First-principles data

amorphous Se-Ge-S (26 at.% Ge and 13 at.% S, balance Se) by r²SCAN with HSE06's shift (remark: a learned potential made the glass) -> index of refraction at 1550 nm 2.377